When La5PdSe8 (I-4) is calculated with r²SCAN+rVV10, the effective mass of electrons in the (001) plane is 5.9 m0 and the electron m* (∥ c) is 24 m0. When Gd2GeO5 (P2_1/c, #14) is calculated with DFT-r2SCAN, the electron m* at 18° relative to the a–b plane normal is 0.55 m0, the me*[010] is 0.62 m0 and the me* (18° from [100]) is 0.67 m0. We ran DFT-r2SCAN on wurtzite zinc monoxide (P6_3mc, #186) and found that its effective mass of electrons in the (001) plane is 0.21 m0 and its electron m* (∥ c) is 0.20 m0. Experiment gives ZnO (P63mc) an electron mass of 0.28 m_e (single crystal, in the basal plane, bare mass, magnetic field parallel to c, cyclotron resonance) and an electron mass of 0.28 m_e (wurtzite, along c, 300 K). We ran r²SCAN+rVV10 on Rb4NaTl3Br8 (R-3m) and found that its effective mass of electrons in the (001) plane is 0.44 m0 and its electron m* (∥ c) is 0.98 m0. When LiLa2SbO6 (P21/c) is calculated with DFT-r2SCAN, the me*[010] is 0.96 m0, the electron m* at 2° relative to the a–b plane normal is 1.3 m0 and the me* (2° from [100]) is 1.5 m0. When FrKAu2 (Amm2) is calculated with DFT-r2SCAN, the electron effective mass me* along the a direction is 0.098 m0, the electron m* (∥ c) is 0.35 m0 and the me*[010] is 0.49 m0. When C2H10Ce2F10N2 (C2/c, #15) is calculated with r²SCAN+rVV10, the me*[010] is 39 m0. We ran r²SCAN+rVV10 on C11H9N5S (P-1, #2) and found that its effective mass mn* for electrons 2° away from [1−11] is 2.4 m0 and its effective mass mn* for electrons 10° away from [110] is 48 m0. We ran DFT-r2SCAN on BeRb2SiO4 (Fddd, #70) and found that its me*[010] is 0.42 m0, its electron effective mass me* along the a direction is 0.47 m0 and its electron m* (∥ c) is 0.47 m0. When SnFe2BiO6 (P1, #1) is calculated with r²SCAN+U, the effective mass mn* for electrons 6° away from [1−10] is 0.81 m0, the effective mass mn* for electrons 6° away from [110] is 0.84 m0 and the conduction-band effective mass normal to the (001) plane is 3.1 m0. When Cs4KNaSb2 (P-6m2) is calculated with r²SCAN+rVV10, the effective mass of electrons in the (001) plane is 0.19 m0 and the electron m* (∥ c) is 0.24 m0. We ran r²SCAN+U on TaZrMnO6 (P4_2nm, #102) and found that its effective mass of electrons in the (001) plane is 32 m0 and its electron m* (∥ c) is 34 m0. When C20H16Cd2N10O16 (P-1, #2) is calculated with r²SCAN+rVV10, the effective mass mn* for electrons 22° away from [1−1−1] is 12 m0 and the effective mass mn* for electrons 33° away from [111] is 39 m0. We ran r²SCAN+rVV10 on Cs2Se2S (Cmc2_1, #36) and found that its electron effective mass me* along the a direction is 0.30 m0, its electron m* (∥ c) is 0.74 m0 and its me*[010] is 3.2 m0. When NpPuO6 (P-1) is calculated with r²SCAN+rVV10, the [11−1]-direction electron mass is 3.5 m0 and the me* (9° from [100]) is 22 m0. We ran DFT-r2SCAN on RbKF3 (Imma) and found that its electron m* (∥ c) is 2.1 m0 and its electron effective mass me* along the a direction is 31 m0.